Relaxed structures from a DFT study of the gas-phase protolysis InCp + N2H4 → In(NH2NH) + CpH

They can include metastable forms and fragments. Learned potentials proposed many of the starting structures.

A free molecule (3 H, 1 In and 2 N atoms, singlet), relaxed in ωB97X-D3(BJ):
6
pbc="F F F"
In -0.569 -0.164 2.202
N -0.591 -0.391 0.128
H -1.054 -0.79 -0.679
N 0.575 0.373 -0.198
H 0.357 1.164 -0.795
H 1.283 -0.191 -0.658
